When a neutral missing Te atom (v_Te) (site 1 of 2) in InScTe2 (R3m, rhombohedral) (simulation box of 28 atoms) is calculated with DFT (r2SCAN) (remark: doubtful: the average over energy may be far from the value at the Fermi level itself, and can even change the other way), the density of states within about 0.4 eV of the Fermi energy is 0.197 states/eV per atom.
We ran HSE06+D3 on an atomically thin sheet of AuPS2 (Pm, monoclinic) (2-layer) and found that its energy of cleavage is 0.28 J m-2.
We ran DFT (PBEsol) on Zn4Zr5Sc (P4/mmm, tetragonal) and found that its bulk modulus B0 is 103 GPa.
We ran hybrid DFT (HSE06) on BaCeN2 (P63/mmc) and found that its calculated band gap Eg is 1.43 eV.
When Hg substituting for Ga (site 2 of 2) in β-Ga2Se3 (Cc) (1 in 20) is calculated with r2SCAN+rVV10 (remark: doubtful: it includes the strain energy of another functional's geometry), the ΔE_sub is 1.90 eV.
When the (11-20) facet of Al2In2N3P (P3m1, trigonal) (8.5-Å-thick slab) is calculated with r2SCAN+SOC (remark: doubtful: it includes the strain energy of another functional's geometry), the surface formation energy is 0.38 J m-2.
When ScAlNa2TeSe3 (C2/m, monoclinic) is calculated with PET-OMat-S (machine-learned potential), the formation energy per atom is -1.15 eV atom⁻¹.
When Sc8As3Te3Se (R-3m, rhombohedral) is calculated with mBEEF, the density of states within about 0.4 eV of the Fermi energy is 0.524 states/eV per atom.
When CrW6Mo2 (Immm, orthorhombic) is calculated with r2SCAN+rVV10, the formation energy per atom is 0.06 eV atom⁻¹.
When WHfO4 (I41md, tetragonal) is calculated with r2SCAN+rVV10, the V/N is 11.8 Å³/atom.
We ran DFT (PBEsol) on V11Fe (Immm) and found that its density of states within about 0.4 eV of the Fermi energy is 1.331 states/eV per atom, its Voigt–Reuss–Hill shear modulus is 45.39 GPa, its Young's modulus (Voigt–Reuss–Hill average) is 126.9 GPa, its Voigt-Reuss-Hill Poisson ratio ν_VRH is 0.398, its polycrystalline longitudinal sound velocity is 6.290 km/s and its aggregate shear-wave velocity VS is 2.589 km/s.
When the (110) facet of AlNi2Ta (Fm-3m, cubic) (8.4-Å-thick slab) is calculated with MGGAC, the density of states within about 0.2 eV of the Fermi energy is 0.678 states/eV per atom.
We ran SevenNet-l3i5 (machine-learned potential) on Zn4AuPt3 (P4/mmm, tetragonal) and found that its bulk modulus B0 is 162 GPa.
We ran DFT (r2SCAN) on the (0001) facet of Ni3Co4 (P63/m, hexagonal) (4.0-Å-thick slab) and found that its density of states within about 0.2 eV of the Fermi energy is 0.968 states/eV per atom, its near-EF spin polarization is -70.21 % and its maximum site-projected spin moment is 2.038 Bohr magnetons.
When a neutral missing Si atom (v_Si) in SrBaSi (F-43m, cubic) (simulation box of 24 atoms) is calculated with DFT (r2SCAN), the total spin moment per cell is 2 Bohr magnetons and the maximum site-projected spin moment is 0.042 Bohr magnetons.
When the (100) surface of Cs2MoOF5 (I4mm) (6.4 Å film) is calculated with HSEsol, the maximum site-projected spin moment is 0.528 Bohr magnetons.